DFT-PBEsol predicts that matlockite-type SrFCl (space group #129) (ε = +3% along [100], all other strain components zero) has an electron band mass of 0.56 m₀.
DFT-PBEsol predicts that GaIn₂LuO₆ (space group #146) has an electron band mass of 0.25 m₀.
BLYP+D3(BJ) gives moschelite (dimercury diiodide) (space group #139) (ε_[100] = +1.5%, uniaxial) (remark: doubtful: the gap is so narrow that the bands may be inverted) an electron band mass of 0.13 m₀.
DFT-PBEsol predicts that a two-dimensional crystal of BiSb₃Te₆ has an electron band mass of 0.09 m₀.
DFT-PBEsol gives TiZr₂Sr₃O₉ (space group #65) (+1.5% shear, axes [010] and [100]) an electron band mass of 0.65 m₀.
vdW-DF-cx gives SrLaGaO4 (space group I4mm) an electron band mass of 0.74 m₀.
PBE+D4 predicts that As₂Te₂Se (space group #160) (remark: doubtful: the gap is so narrow that the bands may be inverted) has an electron band mass of 0.06 m₀.
DFT (LDA) predicts that Ga3AlAsP2Sb (space group Aem2) has an electron band mass of 0.15 m₀.
PBE+D3(BJ) predicts that Ga₄In₄S₃Se₅ (space group #156) has an electron band mass of 0.12 m₀.
optB88-vdW predicts that MgTiO3 (space group R-3c) (remark: doubtful) has an electron band mass of 0.90 m₀.
GLLB-SC predicts that LiC (space group #71) (-1% equibiaxial strain in (001)) (remark: doubtful) has an electron band mass of 0.75 m₀.
mBJ predicts that B1 lithium chloride (6 GPa) has an electron band mass of 0.48 m₀.
DFT-PBEsol predicts that CsTlCl3 (space group Fm-3m) (-3% biaxial strain in the (001) plane) has an electron band mass of 0.21 m₀.
DFT-PBEsol gives NaInCl4 (space group R-3m) an electron band mass of 0.43 m₀.
DFT (LDA) gives HSe (space group P41212) an electron band mass of 0.63 m₀.
DFT-PBE predicts that SnSiS₄ (space group #3) (remark: doubtful) has an electron band mass of 1.67 m₀.
DFT-r2SCAN predicts that SnGe2Si3N8 (space group C2) has an electron band mass of 0.32 m₀.
DFT-PBE gives GeSi3O8 (space group C2/m) (on the lattice of SnSi3O8) an electron band mass of 0.33 m₀.
vdW-DF-C09 gives cubic perovskite sodium metatantalate (remark: doubtful) an electron band mass of 0.39 m₀.
PW91 predicts that rock-salt lead monoselenide (space group #225) ((001) plane strained biaxially by +1.6%, remaining dimensions unchanged) has an electron band mass of 0.14 m₀. As measured, unstrained PbSe (Fm-3m) has an electron mass of 0.3 m_e (average weighted mass).
DFT-r2SCAN gives AlB₂N₃ (space group #36) (-1.6% equibiaxial strain in (010)) an electron band mass of 0.82 m₀.
DFT-PBEsol predicts that YLu2ScO6 (space group R3) (-1% biaxial strain in the (11-20) plane) has an electron band mass of 0.52 m₀.
r2SCAN+rVV10 predicts that cubic ruthenium tetraoxide (2 GPa) has an electron band mass of 1.99 m₀.
optB86b-vdW predicts that a two-dimensional crystal of In₄TeSeS₂ has an electron band mass of 0.20 m₀.